Computed values

LaMnFeGe2 (I-4m2, no. 119) / r²SCAN + spin-orbit coupling / magnetic anisotropy constant 0.30 MJ/m³ / magnetic anisotropy energy 0.087 meV per magnetic atom
RbInBiH (R3m, no. 160) / r²SCAN+rVV10 shifted to the HSE06 gap / onset of direct absorption at 10 per μm 1.87 eV